{"compound": "CrSnSbO₆", "space_group": "P4₂nm", "method": "hybrid DFT (HSE06)", "theoretical VBM–CBM gap [eV]": 3.6}
{"compound": "ZnSi₇P₂", "space_group": "I4̄m2", "method": "hybrid DFT (HSE06)", "theoretical VBM–CBM gap [eV]": 0.8}
{"compound": "Y-Pt-Zn compound YPt₁₂Zn₃", "space_group": "Im3̄m", "method": "DFT (r2SCAN)", "shear modulus G [GPa]": 69, "E [GPa]": 187}
{"compound": "MgCd₂BeS₄ (magnesium cadmium beryllium sulfide)", "space_group": "Pmn2₁", "method": "hybrid DFT (HSE06)", "formation energy per atom [eV per atom]": -1.0}
{"compound": "P", "space_group": "P21/m", "method": "hybrid DFT (HSE06)", "theoretical minimum vertical gap between the valence and conduction bands [eV]": 2.71, "crystallographic density D_x [g/cm^3]": 1.99, "experiment": "P (black phosphorus, Cmce): band gap 0.3 eV (direct); P (yellow (white) phosphorus, I-43m): density 1.82 g/cm³ (293 K)"}
{"compound": "Hf₂O₃Se", "space_group": "P4/nmm", "method": "hybrid DFT (HSE06)", "theoretical VBM–CBM gap [eV]": 2.6}
{"compound": "Cs₄Na₃CaAsTe₃", "space_group": "C2/m", "method": "HSE06+D3", "theoretical minimum vertical gap between the valence and conduction bands [eV]": 2.36, "crystallographic density D_x [g/cm^3]": 4.16}
{"compound": "Al₇IrW₁₂O₄₈ (aluminum iridium tungsten oxide)", "space_group": "P1", "method": "DFT (r2SCAN)", "formation energy per atom [eV per atom]": -2.4}
{"compound": "RbNa₂Al₄Ti₆N₁₃", "space_group": "P3m1", "method": "r2SCAN+rVV10", "magnetic moment [Bohr magnetons per atom]": 0.0}
{"compound": "K₃BiO₃ (potassium bismuth oxide)", "space_group": "I4̄3m", "method": "BEEF-vdW", "mean atomic volume [Å^3/atom]": 24}
{"compound": "Ga₅B₃P₈", "space_group": "P4̄", "method": "r2SCAN+rVV10", "magnetic moment [Bohr magnetons per atom]": 0.0}
{"compound": "KCa2La2Fe2TiSbO12", "space_group": "P-1", "method": "DFT (r2SCAN)", "theoretical minimum vertical gap between the valence and conduction bands [eV]": 1.44}
{"compound": "AuTh₂Nb₃O₁₂ (gold thorium niobium oxide)", "space_group": "C2/c", "method": "DFT (r2SCAN)", "formation energy per atom [eV per atom]": -3.0}
{"compound": "Y₄ON₃", "space_group": "Pm3̄m", "method": "DFT (r2SCAN)", "mean atomic volume [Å^3/atom]": 14}
{"compound": "Mn-Al compound Mn₉Al", "space_group": "P4/mmm", "method": "DFT (r2SCAN)", "crystallographic density D_x [g/cm^3]": 5.85, "formation energy ΔE_cp relative to the most competing phases [meV/atom]": 21, "E_coh per atom [eV per atom]": 3.32, "DOS at E_F [per eV per atom]": 0.69}
{"compound": "NaMg₄Te₄I", "space_group": "P2₁3", "method": "r2SCAN+rVV10", "theoretical minimum vertical gap between the valence and conduction bands [eV]": 3.08}
{"compound": "FeCo2B", "space_group": "Pnma", "system": "(111) surface", "method": "DFT (r2SCAN)", "electron work function [eV]": 4.5}
{"compound": "La-Ru-Al compound La₂RuAl₃", "space_group": "P6₃/mmc", "system": "hydrogen interstitial (Hᵢ)", "method": "DFT (r2SCAN)", "binding energy E_b of one inserted H atom [eV]": 0.13, "relaxation volume of one H interstitial [Å^3]": 5.0, "Δμ_tot of the cell upon incorporation of a single H atom [Bohr magnetons]": 0.00}
{"compound": "Ta₃WN₄ (tantalum tungsten nitride)", "space_group": "P6̄m2", "method": "DFT-PBEsol", "bulk modulus B_0 [GPa]": 375}
{"compound": "EuWO₄ (europium tungsten oxide)", "space_group": "I4₁/a", "method": "hybrid DFT (HSE06)", "theoretical VBM–CBM gap [eV]": 1.7}
{"compound": "RuSbI(221)", "space_group": "P2₁3", "method": "r2SCAN+rVV10", "remark": "may be polar", "surface energy [J m⁻²]": 1.2}
{"compound": "Cu₂ZnSiS₄", "space_group": "Pmn2₁", "method": "hybrid DFT (HSE06)", "theoretical VBM–CBM gap [eV]": 2.7, "experiment": "band gap 3.04 eV (orthorhombic, wurtzite-derived)"}
{"compound": "LaMoN₃ (lanthanum molybdenum nitride)", "space_group": "R3c", "method": "DFT (r2SCAN)", "crystallographic density D_x [g/cm^3]": 7.00, "formation energy ΔE_cp relative to the most competing phases [meV/atom]": -7, "E_coh per atom [eV per atom]": 5.88}
{"compound": "stannite Cu₂ZnGeS₄", "method": "DFT (r2SCAN)", "bulk modulus B_0 [GPa]": 83}